A neutral Ca vacancy in Ca2Pt4Zn3Sn [P-4m2] (30-atom cell) was studied in r2SCAN+SOC, where its N(E) within ~0.4 eV of E$_{F}$ equals 0.348 states/eV per atom.
S replacing N (site 1 of 2) in Sc$_{10}$Ge$_{4}$N$_{3}$ [I4/mmm] (1-in-6 replacement) was studied in r²SCAN, where its N(E) within ~0.4 eV of E$_{F}$ equals 0.650 states/eV per atom.
V3Cr3Mn2 [Pmmm] was studied in HSEsol, where its N(E) within ~0.4 eV of E$_{F}$ equals 0.423 states/eV per atom.
Within optB86b-vdW, Ti$_{5}$Ni$_{3}$ [P4/mmm] is found to have a N(E) within ~0.4 eV of E$_{F}$ of 1.094 states/eV per atom.
Within HSE12, the neutral Nb self-interstitial in Nb$_{4}$GaC$_{2}$P [P$\bar{6}$m2] (32-atom simulation cell) is found to have a N(E) within ~0.4 eV of E$_{F}$ of 0.250 states/eV per atom.
Within GGA-PBEsol, Pd replacing Ti in HfNb$_{2}$TiO$_{8}$ [Cmm2] (1-in-4 replacement) is found to have a N(E) within ~0.4 eV of E$_{F}$ of 0.410 states/eV per atom, a net μ$_{spin}$ per cell of 0.000 μB and a maximum local spin moment of 0.000 μB.
In replacing Ge in LaMnGe [P4/nmm] (1-in-8 replacement) was studied in r²SCAN, where its N(E) within ~0.4 eV of E$_{F}$ equals 0.601 states/eV per atom, its spin polarisation near the Fermi level equals -35.15 %, its net μ$_{spin}$ per cell equals 30.82 μB and its maximum local spin moment equals 4.059 μB.
A neutral Co antisite on the Al site (8-fold site) in Co$_{2}$PtNi$_{2}$Al$_{3}$ [Cmmm] (32-atom simulation cell) was studied in GGA-PBEsol, where its N(E) within ~0.4 eV of E$_{F}$ equals 0.922 states/eV per atom, its spin polarisation near the Fermi level equals -16.34 %, its net μ$_{spin}$ per cell equals 5.101 μB and its maximum local spin moment equals 1.554 μB.